r2SCAN+rVV10 gives Rb2CoPt2Se4 in C2/m a magnetization M of 0.0 Bohr magnetons per atom. r2SCAN+U+rVV10 gives C5H12MnN2O9 in P-1 a magnetization M of 0.0 Bohr magnetons per atom. r2SCAN predicts that MnAu8 in I4/mmm has a magnetization M of 0.0 Bohr magnetons per atom. r2SCAN gives VMoN2 in P6_3/mmc a magnetization M of 0.0 Bohr magnetons per atom. r2SCAN gives Ba3LaAl2O8 in P2/c a magnetization M of 0.0 Bohr magnetons per atom. r2SCAN+U predicts that Ba3SrMo2O9 in P-3m1 has a magnetization M of 0.0 Bohr magnetons per atom. r2SCAN+rVV10 gives RbAgNpSe3 in Cmcm a magnetization M of 0.0 Bohr magnetons per atom. r2SCAN gives Nb5VRu4 in C2/m a magnetization M of 0.0 Bohr magnetons per atom.